DFT results

PbNiNa₂O₄ in P2/m, No. 10 by MACE-MPA-0 (machine-learned potential) → Hill-averaged shear modulus G_H 56.22 GPa, Hill Young's modulus E_H 139.7 GPa, polycrystalline Poisson's ratio ν (Hill average) 0.242
Pb₇Pt₂Pd in Fmm2, No. 42 by PET-OMAD-S (machine-learned potential) → incompressibility 69 GPa